Compound, Space group, Theory, Computed VBM–CBM gap [eV], observed
orthorhombic BaSi2, Pnma, evGW@r²SCAN, 1.54, band gap = 1.3 eV